Relaxed structures from a DFT study of CH3O adsorbed on Ru(10-15) precovered with 0.6 cymene per nm²

They can include metastable forms and reference structures, such as a clean host or a free molecule. Learned potentials proposed many of the starting structures, and made any amorphous part.

A slab (C11H17ORu100), relaxed in rev-vdW-DF2 with the first 50 atoms held:
129
Lattice="14.2115 0 0 -6.4626 11.9131 0 0 0 25" pbc="T T F"
Ru 7.378 0.919 6
Ru 6.086 3.301 6
Ru 4.793 5.684 6
Ru 3.501 8.067 6
Ru 2.208 10.449 6
Ru 0.273 0.148 6.134
Ru -1.02 2.53 6.134
Ru -2.312 4.913 6.134
Ru -3.605 7.296 6.134
Ru -4.897 9.678 6.134
Ru 4.793 1.058 6.803
Ru 3.501 3.441 6.803
Ru 2.208 5.824 6.803
Ru 0.916 8.206 6.803
Ru -0.377 10.589 6.803
Ru 11.899 0.287 6.937
Ru 10.607 2.67 6.937
Ru 9.314 5.053 6.937
Ru 8.022 7.435 6.937
Ru 6.729 9.818 6.937
Ru 2.208 1.198 7.607
Ru 0.916 3.581 7.607
Ru -0.377 5.963 7.607
Ru -1.669 8.346 7.607
Ru -2.962 10.729 7.607
Ru 9.314 0.427 7.741
Ru 8.022 2.81 7.741
Ru 6.729 5.192 7.741
Ru 5.437 7.575 7.741
Ru 4.144 9.957 7.741
Ru -0.377 1.338 8.411
Ru -1.669 3.72 8.411
Ru -2.962 6.103 8.411
Ru -4.254 8.485 8.411
Ru -5.547 10.868 8.411
Ru 6.729 0.567 8.544
Ru 5.437 2.949 8.544
Ru 4.144 5.332 8.544
Ru 2.852 7.714 8.544
Ru 1.559 10.097 8.544
Ru 11.25 1.477 9.214
Ru 9.957 3.86 9.214
Ru 8.665 6.242 9.214
Ru 7.372 8.625 9.214
Ru 6.08 11.008 9.214
Ru 4.144 0.706 9.348
Ru 2.852 3.089 9.348
Ru 1.559 5.471 9.348
Ru 0.267 7.854 9.348
Ru -1.026 10.237 9.348
Ru 8.676 1.624 10.012
Ru 7.382 4.002 10.009
Ru 6.085 6.385 10.007
Ru 4.79 8.769 10.014
Ru 3.505 11.155 10.013
Ru 1.569 0.849 10.122
Ru 0.28 3.232 10.108
Ru -1.018 5.618 10.121
Ru -2.312 7.998 10.119
Ru -3.604 10.382 10.121
Ru 6.081 1.762 10.797
Ru 4.789 4.143 10.79
Ru 3.493 6.513 10.805
Ru 2.193 8.909 10.804
Ru 0.912 11.289 10.789
Ru 13.168 0.985 10.932
Ru 11.88 3.356 10.932
Ru 10.586 5.752 10.945
Ru 9.312 8.13 10.947
Ru 8.001 10.498 10.956
Ru 0.892 6.651 11.608
Ru -1.691 11.423 11.644
Ru 3.475 1.89 11.65
Ru 9.294 3.502 11.739
Ru 2.188 4.281 11.661
Ru 8.003 5.871 11.71
Ru 6.694 8.267 11.722
Ru -0.391 9.027 11.658
Ru 5.41 10.644 11.743
Ru 10.586 1.116 11.751
Ru 0.87 2.023 12.331
Ru -0.417 4.399 12.323
Ru -1.692 6.764 12.325
Ru -2.962 9.193 12.316
Ru -4.307 11.574 12.329
Ru 7.971 1.247 12.472
Ru 6.682 3.617 12.468
Ru 5.374 6.018 12.48
Ru 4.127 8.409 12.455
Ru 2.802 10.761 12.479
Ru 12.586 2.207 13.086
Ru 11.313 4.56 13.079
Ru 7.4 11.776 13.082
Ru 5.487 1.431 13.234
Ru 4.195 3.818 13.227
Ru 10.022 6.967 13.157
Ru 8.691 9.348 13.161
Ru 0.326 10.961 13.227
Ru 2.917 6.123 13.294
Ru 1.55 8.641 13.297
H -1.998 9.962 14.689
H -3.719 11.866 14.71
H 6.198 6.533 14.754
O 2.009 7.257 14.754
H 7.356 5.214 15.112
H 0.184 6.271 15.074
C 7.927 8.611 15.136
C 8.208 7.204 15.172
C -3.593 7.713 15.183
C 9.549 6.755 15.284
H 6.892 8.927 15.281
C -3.877 9.13 15.271
C 8.987 9.56 15.346
C 7.079 6.247 15.363
H -2.577 7.386 15.41
C -2.723 10.083 15.529
H 4.244 0.274 15.6
H 9.744 5.732 15.615
C 1.022 6.712 15.642
C -3.122 11.553 15.588
H -5.459 10.572 15.677
H 1.494 5.932 16.26
H 0.651 7.52 16.292
H 6.746 6.279 16.417
H -3.708 11.784 16.493
H -1.579 8.672 16.783
C -1.972 9.697 16.819
H -1.122 10.379 16.966
H -2.637 9.779 17.693

A slab (C11H17ORu100), relaxed in rev-vdW-DF2 with the first 50 atoms held:
129
Lattice="14.2115 0 0 -6.4626 11.9131 0 0 0 25" pbc="T T F"
Ru 7.378 0.919 6
Ru 6.086 3.301 6
Ru 4.793 5.684 6
Ru 3.501 8.067 6
Ru 2.208 10.449 6
Ru 0.273 0.148 6.134
Ru -1.02 2.53 6.134
Ru -2.312 4.913 6.134
Ru -3.605 7.296 6.134
Ru -4.897 9.678 6.134
Ru 4.793 1.058 6.803
Ru 3.501 3.441 6.803
Ru 2.208 5.824 6.803
Ru 0.916 8.206 6.803
Ru -0.377 10.589 6.803
Ru 11.899 0.287 6.937
Ru 10.607 2.67 6.937
Ru 9.314 5.053 6.937
Ru 8.022 7.435 6.937
Ru 6.729 9.818 6.937
Ru 2.208 1.198 7.607
Ru 0.916 3.581 7.607
Ru -0.377 5.963 7.607
Ru -1.669 8.346 7.607
Ru -2.962 10.729 7.607
Ru 9.314 0.427 7.741
Ru 8.022 2.81 7.741
Ru 6.729 5.192 7.741
Ru 5.437 7.575 7.741
Ru 4.144 9.957 7.741
Ru -0.377 1.338 8.411
Ru -1.669 3.72 8.411
Ru -2.962 6.103 8.411
Ru -4.254 8.485 8.411
Ru -5.547 10.868 8.411
Ru 6.729 0.567 8.544
Ru 5.437 2.949 8.544
Ru 4.144 5.332 8.544
Ru 2.852 7.714 8.544
Ru 1.559 10.097 8.544
Ru 11.25 1.477 9.214
Ru 9.957 3.86 9.214
Ru 8.665 6.242 9.214
Ru 7.372 8.625 9.214
Ru 6.08 11.008 9.214
Ru 4.144 0.706 9.348
Ru 2.852 3.089 9.348
Ru 1.559 5.471 9.348
Ru 0.267 7.854 9.348
Ru -1.026 10.237 9.348
Ru 8.672 1.621 10.011
Ru 7.379 4.003 10.007
Ru 6.087 6.391 10.012
Ru 4.796 8.77 10.014
Ru 3.504 11.15 10.013
Ru 1.569 0.856 10.109
Ru 0.278 3.23 10.129
Ru -1.018 5.614 10.125
Ru -2.313 7.998 10.128
Ru -3.597 10.377 10.12
Ru 6.081 1.76 10.798
Ru 4.791 4.143 10.796
Ru 3.496 6.522 10.798
Ru 2.202 8.907 10.798
Ru 0.914 11.291 10.796
Ru 11.882 3.366 10.948
Ru 10.602 5.755 10.933
Ru 8.01 10.52 10.938
Ru 13.178 0.975 10.952
Ru 9.299 8.121 10.959
Ru 2.189 4.271 11.645
Ru 0.89 6.647 11.649
Ru -0.404 9.04 11.649
Ru -1.69 11.42 11.648
Ru 10.585 1.113 11.717
Ru 3.477 1.89 11.651
Ru 9.287 3.482 11.717
Ru 7.986 5.891 11.718
Ru 6.715 8.266 11.718
Ru 5.42 10.652 11.722
Ru 0.864 1.995 12.345
Ru -0.398 4.375 12.331
Ru -1.652 6.819 12.34
Ru -3.034 9.201 12.334
Ru -4.26 11.578 12.305
Ru 7.969 1.245 12.475
Ru 6.676 3.622 12.474
Ru 5.387 6.009 12.474
Ru 4.085 8.386 12.478
Ru 2.8 10.772 12.475
Ru 12.598 2.192 13.116
Ru 11.292 4.574 13.137
Ru 8.688 9.407 13.116
Ru 7.454 11.706 13.127
Ru 5.49 1.434 13.239
Ru 4.194 3.82 13.234
Ru 2.898 6.2 13.235
Ru 10.005 6.988 13.164
Ru 1.609 8.583 13.237
Ru 0.316 10.962 13.233
H 11.305 1.461 14.491
O 7.716 10.36 14.709
H 8.535 4.632 14.889
H -1.36 7.018 14.944
H 5.886 9.346 14.894
C 9.492 5.153 14.985
C -2.324 6.491 14.964
C 10.668 4.349 15.209
C -2.297 5.062 15.17
C 9.466 6.566 15.223
C -3.502 7.28 15.236
H -2.545 9.218 15.306
H 12.606 2.417 15.445
C 11.587 1.971 15.463
H 9.534 2.576 15.463
H -1.356 4.601 15.474
H 8.531 7.046 15.522
C 6.681 9.796 15.515
H -4.273 9.246 15.734
C 10.495 2.977 15.836
C -3.347 8.659 15.816
H 6.244 10.588 16.146
H 11.639 1.131 16.172
H 7.114 9.019 16.169
H -3.076 8.586 16.885
C 10.394 3.134 17.364
H 9.598 3.844 17.633
H 10.166 2.168 17.839
H 11.341 3.51 17.781

A slab (C11H17ORu100), relaxed in rev-vdW-DF2 with the first 50 atoms held:
129
Lattice="14.2115 0 0 -6.4626 11.9131 0 0 0 25" pbc="T T F"
Ru 7.378 0.919 6
Ru 6.086 3.301 6
Ru 4.793 5.684 6
Ru 3.501 8.067 6
Ru 2.208 10.449 6
Ru 0.273 0.148 6.134
Ru -1.02 2.53 6.134
Ru -2.312 4.913 6.134
Ru -3.605 7.296 6.134
Ru -4.897 9.678 6.134
Ru 4.793 1.058 6.803
Ru 3.501 3.441 6.803
Ru 2.208 5.824 6.803
Ru 0.916 8.206 6.803
Ru -0.377 10.589 6.803
Ru 11.899 0.287 6.937
Ru 10.607 2.67 6.937
Ru 9.314 5.053 6.937
Ru 8.022 7.435 6.937
Ru 6.729 9.818 6.937
Ru 2.208 1.198 7.607
Ru 0.916 3.581 7.607
Ru -0.377 5.963 7.607
Ru -1.669 8.346 7.607
Ru -2.962 10.729 7.607
Ru 9.314 0.427 7.741
Ru 8.022 2.81 7.741
Ru 6.729 5.192 7.741
Ru 5.437 7.575 7.741
Ru 4.144 9.957 7.741
Ru -0.377 1.338 8.411
Ru -1.669 3.72 8.411
Ru -2.962 6.103 8.411
Ru -4.254 8.485 8.411
Ru -5.547 10.868 8.411
Ru 6.729 0.567 8.544
Ru 5.437 2.949 8.544
Ru 4.144 5.332 8.544
Ru 2.852 7.714 8.544
Ru 1.559 10.097 8.544
Ru 11.25 1.477 9.214
Ru 9.957 3.86 9.214
Ru 8.665 6.242 9.214
Ru 7.372 8.625 9.214
Ru 6.08 11.008 9.214
Ru 4.144 0.706 9.348
Ru 2.852 3.089 9.348
Ru 1.559 5.471 9.348
Ru 0.267 7.854 9.348
Ru -1.026 10.237 9.348
Ru 8.671 1.616 10.006
Ru 7.377 4.002 10.012
Ru 6.082 6.388 10.007
Ru 4.798 8.774 10.011
Ru 3.508 11.151 10.011
Ru 1.571 0.851 10.108
Ru 0.272 3.237 10.12
Ru -1.015 5.611 10.122
Ru -2.31 8 10.121
Ru -3.601 10.374 10.12
Ru 6.078 1.745 10.806
Ru 4.774 4.146 10.807
Ru 3.502 6.523 10.789
Ru 2.201 8.905 10.796
Ru 0.913 11.294 10.789
Ru 13.174 0.971 10.932
Ru 9.298 8.121 10.95
Ru 7.997 10.514 10.931
Ru 11.879 3.367 10.95
Ru 10.597 5.749 10.955
Ru 3.479 1.889 11.609
Ru 0.894 6.651 11.648
Ru -0.401 9.038 11.65
Ru 10.585 1.119 11.737
Ru 9.29 3.484 11.707
Ru 2.192 4.261 11.662
Ru 7.986 5.887 11.708
Ru 6.711 8.263 11.737
Ru -1.696 11.429 11.661
Ru 5.415 10.646 11.754
Ru 0.878 2.014 12.325
Ru -0.41 4.38 12.335
Ru -1.667 6.807 12.322
Ru -3.018 9.184 12.335
Ru -4.298 11.555 12.325
Ru 7.968 1.24 12.476
Ru 6.712 3.641 12.461
Ru 5.382 6.006 12.475
Ru 4.096 8.394 12.47
Ru 2.805 10.773 12.47
Ru 12.615 2.172 13.082
Ru 8.698 9.392 13.081
Ru 7.415 11.733 13.085
Ru 11.268 4.56 13.156
Ru 2.902 6.199 13.225
Ru 9.969 6.967 13.158
Ru 1.62 8.587 13.232
Ru 0.316 10.964 13.226
Ru 5.506 1.35 13.294
Ru 4.136 3.878 13.295
H -0.79 7.228 14.29
H 7.787 3.553 14.495
O 4.634 2.513 14.757
H 2.81 1.529 15.101
H 7.032 5.079 15.106
C 9.195 5.06 15.146
C 10.389 4.281 15.183
C 7.87 4.382 15.243
C 9.272 6.477 15.213
C -2.542 4.931 15.307
C -2.457 6.356 15.305
C -3.659 7.128 15.298
H 10.303 3.213 15.4
H 0.179 5.268 15.368
C -1.11 7.044 15.366
H 8.362 7.038 15.439
H -1.783 9.132 15.43
H -1.681 4.345 15.622
H -3.621 8.175 15.594
C 3.648 1.981 15.658
C 0.004 6.181 15.96
H 0.948 6.747 15.954
C -1.15 8.435 16.001
H -0.136 8.863 16.01
H 7.762 3.887 16.224
H 4.126 1.217 16.291
H 3.272 2.8 16.291
H -0.224 5.895 17
H -1.516 8.389 17.04

A slab (C11H17ORu100), relaxed in rev-vdW-DF2 with the first 50 atoms held:
129
Lattice="14.2115 0 0 -6.4626 11.9131 0 0 0 25" pbc="T T F"
Ru 7.378 0.919 6
Ru 6.086 3.301 6
Ru 4.793 5.684 6
Ru 3.501 8.067 6
Ru 2.208 10.449 6
Ru 0.273 0.148 6.134
Ru -1.02 2.53 6.134
Ru -2.312 4.913 6.134
Ru -3.605 7.296 6.134
Ru -4.897 9.678 6.134
Ru 4.793 1.058 6.803
Ru 3.501 3.441 6.803
Ru 2.208 5.824 6.803
Ru 0.916 8.206 6.803
Ru -0.377 10.589 6.803
Ru 11.899 0.287 6.937
Ru 10.607 2.67 6.937
Ru 9.314 5.053 6.937
Ru 8.022 7.435 6.937
Ru 6.729 9.818 6.937
Ru 2.208 1.198 7.607
Ru 0.916 3.581 7.607
Ru -0.377 5.963 7.607
Ru -1.669 8.346 7.607
Ru -2.962 10.729 7.607
Ru 9.314 0.427 7.741
Ru 8.022 2.81 7.741
Ru 6.729 5.192 7.741
Ru 5.437 7.575 7.741
Ru 4.144 9.957 7.741
Ru -0.377 1.338 8.411
Ru -1.669 3.72 8.411
Ru -2.962 6.103 8.411
Ru -4.254 8.485 8.411
Ru -5.547 10.868 8.411
Ru 6.729 0.567 8.544
Ru 5.437 2.949 8.544
Ru 4.144 5.332 8.544
Ru 2.852 7.714 8.544
Ru 1.559 10.097 8.544
Ru 11.25 1.477 9.214
Ru 9.957 3.86 9.214
Ru 8.665 6.242 9.214
Ru 7.372 8.625 9.214
Ru 6.08 11.008 9.214
Ru 4.144 0.706 9.348
Ru 2.852 3.089 9.348
Ru 1.559 5.471 9.348
Ru 0.267 7.854 9.348
Ru -1.026 10.237 9.348
Ru 8.666 1.618 10.005
Ru 7.374 4.005 10.016
Ru 6.088 6.39 10.014
Ru 4.796 8.771 10.012
Ru 3.504 11.149 10.011
Ru 1.567 0.851 10.12
Ru 0.275 3.232 10.124
Ru -1.019 5.613 10.122
Ru -2.306 7.996 10.122
Ru -3.598 10.379 10.111
Ru 6.078 1.747 10.802
Ru 4.779 4.145 10.804
Ru 3.498 6.526 10.789
Ru 2.203 8.91 10.799
Ru 0.913 11.293 10.79
Ru 11.896 3.364 10.926
Ru 10.591 5.737 10.947
Ru 9.293 8.131 10.943
Ru 8.007 10.505 10.936
Ru 13.176 0.989 10.951
Ru 3.479 1.886 11.605
Ru -0.403 9.037 11.65
Ru 10.58 1.105 11.712
Ru 9.27 3.503 11.718
Ru 2.195 4.262 11.656
Ru 7.995 5.88 11.74
Ru 0.889 6.654 11.651
Ru 6.706 8.266 11.748
Ru 5.416 10.648 11.734
Ru -1.69 11.428 11.662
Ru 0.905 2.012 12.323
Ru -0.381 4.424 12.323
Ru -1.707 6.814 12.325
Ru -3.006 9.169 12.333
Ru -4.287 11.545 12.322
Ru 7.953 1.249 12.479
Ru 6.708 3.639 12.456
Ru 5.387 5.996 12.48
Ru 4.091 8.397 12.473
Ru 2.803 10.769 12.472
Ru 11.293 4.587 13.145
Ru 9.992 6.998 13.089
Ru 8.71 9.348 13.085
Ru 7.443 11.719 13.091
Ru 12.585 2.196 13.159
Ru 2.905 6.195 13.227
Ru 1.604 8.577 13.234
Ru 0.321 10.97 13.229
Ru 5.504 1.362 13.296
Ru 4.134 3.875 13.296
H 10.097 1.482 14.701
C 10.832 2.286 14.818
O 4.574 2.485 14.753
C 10.327 3.641 14.916
H 2.768 1.452 15.022
H 9.245 3.787 14.96
H 0.202 0.312 15.065
C -1.613 4.401 15.139
C -1.121 3.023 15.187
C 12.149 1.942 15.259
C 11.212 4.699 15.306
H -0.886 5.203 15.293
H 5.38 11.757 15.334
H 9.753 6.3 15.441
H -0.082 2.873 15.485
C 3.568 1.932 15.614
H -2.758 6.799 15.76
C 12.38 0.603 15.935
C 10.721 5.99 15.895
C 13.849 0.199 16.03
H 3.143 2.743 16.227
H 4.039 1.183 16.271
H 7.492 11.071 16.362
H 0.191 0.843 16.736
H 10.526 5.881 16.977
C 11.75 0.625 17.339
H 10.675 0.851 17.287
H 5.408 11.561 17.831
H 12.233 1.39 17.968

A slab (C10H14Ru100), relaxed in rev-vdW-DF2 with the first 50 atoms held:
124
Lattice="14.2115 0 0 -6.4626 11.9131 0 0 0 25" pbc="T T F"
Ru 7.378 0.919 6
Ru 6.086 3.301 6
Ru 4.793 5.684 6
Ru 3.501 8.067 6
Ru 2.208 10.449 6
Ru 0.273 0.148 6.134
Ru -1.02 2.53 6.134
Ru -2.312 4.913 6.134
Ru -3.605 7.296 6.134
Ru -4.897 9.678 6.134
Ru 4.793 1.058 6.803
Ru 3.501 3.441 6.803
Ru 2.208 5.824 6.803
Ru 0.916 8.206 6.803
Ru -0.377 10.589 6.803
Ru 11.899 0.287 6.937
Ru 10.607 2.67 6.937
Ru 9.314 5.053 6.937
Ru 8.022 7.435 6.937
Ru 6.729 9.818 6.937
Ru 2.208 1.198 7.607
Ru 0.916 3.581 7.607
Ru -0.377 5.963 7.607
Ru -1.669 8.346 7.607
Ru -2.962 10.729 7.607
Ru 9.314 0.427 7.741
Ru 8.022 2.81 7.741
Ru 6.729 5.192 7.741
Ru 5.437 7.575 7.741
Ru 4.144 9.957 7.741
Ru -0.377 1.338 8.411
Ru -1.669 3.72 8.411
Ru -2.962 6.103 8.411
Ru -4.254 8.485 8.411
Ru -5.547 10.868 8.411
Ru 6.729 0.567 8.544
Ru 5.437 2.949 8.544
Ru 4.144 5.332 8.544
Ru 2.852 7.714 8.544
Ru 1.559 10.097 8.544
Ru 11.25 1.477 9.214
Ru 9.957 3.86 9.214
Ru 8.665 6.242 9.214
Ru 7.372 8.625 9.214
Ru 6.08 11.008 9.214
Ru 4.144 0.706 9.348
Ru 2.852 3.089 9.348
Ru 1.559 5.471 9.348
Ru 0.267 7.854 9.348
Ru -1.026 10.237 9.348
Ru 8.672 1.619 10.009
Ru 7.376 4.003 10.005
Ru 6.087 6.39 10.012
Ru 4.797 8.77 10.013
Ru 3.505 11.15 10.013
Ru 1.571 0.853 10.111
Ru 0.278 3.235 10.124
Ru -1.017 5.614 10.123
Ru -2.308 7.995 10.121
Ru -3.598 10.381 10.12
Ru 6.08 1.76 10.798
Ru 4.788 4.14 10.798
Ru 3.497 6.523 10.797
Ru 2.202 8.906 10.797
Ru 0.91 11.291 10.798
Ru 13.176 0.98 10.939
Ru 11.884 3.366 10.945
Ru 10.601 5.756 10.933
Ru 7.998 10.51 10.936
Ru 9.296 8.115 10.952
Ru 2.186 4.269 11.65
Ru 0.888 6.648 11.648
Ru -0.403 9.041 11.65
Ru -1.691 11.423 11.647
Ru 10.583 1.117 11.72
Ru 3.479 1.888 11.651
Ru 9.284 3.481 11.711
Ru 7.989 5.89 11.717
Ru 6.71 8.266 11.738
Ru 5.414 10.647 11.745
Ru 0.878 2.012 12.333
Ru -0.402 4.382 12.331
Ru -1.653 6.818 12.331
Ru -3.011 9.199 12.321
Ru -4.299 11.558 12.326
Ru 7.97 1.244 12.474
Ru 6.675 3.622 12.473
Ru 5.385 6.005 12.474
Ru 4.09 8.389 12.474
Ru 2.797 10.773 12.474
Ru 12.603 2.187 13.112
Ru 11.285 4.576 13.13
Ru 8.705 9.393 13.083
Ru 7.422 11.721 13.086
Ru 5.49 1.434 13.237
Ru 4.193 3.821 13.237
Ru 2.894 6.2 13.234
Ru 10.006 6.994 13.171
Ru 1.608 8.58 13.236
Ru 0.317 10.961 13.236
H 11.358 1.485 14.533
H 8.486 4.565 14.818
C 9.414 5.129 14.945
C -2.477 6.593 15.019
H -1.541 7.167 15.021
C 10.623 4.379 15.185
C -2.378 5.154 15.163
C 9.313 6.535 15.187
C -3.693 7.308 15.285
H 12.623 2.522 15.445
H 8.34 6.972 15.422
H -2.836 9.289 15.437
C 11.625 2.037 15.487
H 9.552 2.57 15.459
H -1.421 4.739 15.487
H -4.602 9.237 15.668
C 10.495 3.011 15.832
C -3.659 8.694 15.862
H 11.713 1.222 16.221
H -3.52 8.648 16.957
C 10.374 3.191 17.356
H 9.551 3.876 17.605
H 10.179 2.226 17.847
H 11.304 3.609 17.774
